LaAu4As [F-43m]
functional: r2SCAN
La 5d partial density of states at the Fermi level per eV per La atom: 0.076
La 4f partial density of states at the Fermi level per eV per La atom: 0.011
Au 5d partial density of states at the Fermi level per eV per Au atom: 0.007
As 4s partial density of states at the Fermi level per eV per As atom: 0.003
As 4p partial density of states at the Fermi level per eV per As atom: 0.095

ScCo2P2 [I4/mmm]
functional: r2SCAN
Sc 3d partial density of states at the Fermi level per eV per Sc atom: 0.37
Co 3d partial density of states at the Fermi level per eV per Co atom: 0.43
P 3p partial density of states at the Fermi level per eV per P atom: 0.12

trigonal Zr<sub>8</sub>Ge<sub>2</sub>C<sub>3</sub>N<sub>3</sub> [P-3m1]
functional: r2SCAN
Zr 4d partial density of states at the Fermi level per eV per Zr atom: 0.46
Ge 4s partial density of states at the Fermi level per eV per Ge atom: 0.022
Ge 4p partial density of states at the Fermi level per eV per Ge atom: 0.27
C 2p partial density of states at the Fermi level per eV per C atom: 0.086
N 2p partial density of states at the Fermi level per eV per N atom: 0.093

trigonal CaSc<sub>3</sub>Cu<sub>8</sub> [P3m1]
functional: r2SCAN
Ca 3d partial density of states at the Fermi level per eV per Ca atom: 0.51
Sc 3d partial density of states at the Fermi level per eV per Sc atom: 1.10
Cu 3d partial density of states at the Fermi level per eV per Cu atom: 0.13